Computed values

- barium pyrovanadate (P-1), n-type conduction: r2SCAN + SOC (remark: The electrons are so heavy that they may hop rather than move in bands, which the calculation assumes) S (300 K, doping 1e+18 cm⁻³) -734 μV K⁻¹, S (300 K, doping 1e+19 cm⁻³) -535 μV K⁻¹, S (300 K, doping 1e+20 cm⁻³) -337 μV K⁻¹, S (300 K, doping 1e+21 cm⁻³) -144 μV K⁻¹
- CaLaAl3O7 (P2_1), n-type conduction: r2SCAN + SOC S (300 K, doping 1e+18 cm⁻³) -414 μV K⁻¹, S (300 K, doping 1e+19 cm⁻³) -223 μV K⁻¹, S (300 K, doping 1e+20 cm⁻³) -74 μV K⁻¹, S (300 K, doping 1e+21 cm⁻³) -2 μV K⁻¹
- Sr2Zn2O2TeS (P3m1), n-type conduction: r2SCAN + SOC (remark: The undoped crystal's own electrons and holes change the coefficient by 10 μV/K or more up to 10¹⁸ per cm³ at 900 K, and the second set's often at heavier doping and lower temperature too. Those values hang on the gap, and on giving electrons and holes the same relaxation time. r2SCAN usually makes a gap too narrow. HSE06 gives these bands a gap of 1.30 eV) S (300 K, doping 1e+18 cm⁻³) -348 μV K⁻¹, S (300 K, doping 1e+19 cm⁻³) -166 μV K⁻¹, S (300 K, doping 1e+20 cm⁻³) -52 μV K⁻¹
- GeSi2As3 (C2/m), n-type conduction: r2SCAN + SOC (remark: The undoped crystal's own electrons and holes change the coefficient by 10 μV/K or more up to 10¹⁸ per cm³ at 900 K, and the second set's often at heavier doping and lower temperature too. Those values hang on the gap, and on giving electrons and holes the same relaxation time. r2SCAN usually makes a gap too narrow. HSE06 gives these bands a gap of 1.24 eV) S (300 K, doping 1e+18 cm⁻³) -487 μV K⁻¹, S (300 K, doping 1e+19 cm⁻³) -292 μV K⁻¹, S (300 K, doping 1e+20 cm⁻³) -120 μV K⁻¹, S (300 K, doping 1e+21 cm⁻³) -32 μV K⁻¹
- pyrite-type cadmium peroxide, n-type conduction: HSE06 + SOC S (300 K, doping 1e+18 cm⁻³) -724 μV K⁻¹, S (300 K, doping 1e+19 cm⁻³) -526 μV K⁻¹, S (300 K, doping 1e+20 cm⁻³) -326 μV K⁻¹, S (300 K, doping 1e+21 cm⁻³) -119 μV K⁻¹
- GeO (Pmn21), holes: r2SCAN + SOC S (300 K, doping 1e+18 cm⁻³) 475 μV K⁻¹, S (300 K, doping 1e+19 cm⁻³) 280 μV K⁻¹, S (300 K, doping 1e+20 cm⁻³) 112 μV K⁻¹, S (300 K, doping 1e+21 cm⁻³) 30 μV K⁻¹
- YAlTiO5 (Pbam), electrons: HSE06 + SOC S (300 K, doping 1e+18 cm⁻³) -549 μV K⁻¹, S (300 K, doping 1e+19 cm⁻³) -352 μV K⁻¹, S (300 K, doping 1e+20 cm⁻³) -168 μV K⁻¹, S (300 K, doping 1e+21 cm⁻³) -50 μV K⁻¹
- Sr4SnSe5 (I4), n-type conduction: HSE06 + SOC S (300 K, doping 1e+18 cm⁻³) -622 μV K⁻¹, S (300 K, doping 1e+19 cm⁻³) -424 μV K⁻¹, S (300 K, doping 1e+20 cm⁻³) -222 μV K⁻¹, S (300 K, doping 1e+21 cm⁻³) -34 μV K⁻¹